* a 6-atom Sb cluster on monolayer MoS2, unreacted with the surface: HSE06+D3(BJ)//r2SCAN+rVV10 (remark: the same calculation in r2SCAN+rVV10 missed its lab check; the flat form isn't level) energy of the heaped or upright form less the flat-lying form -1.85 eV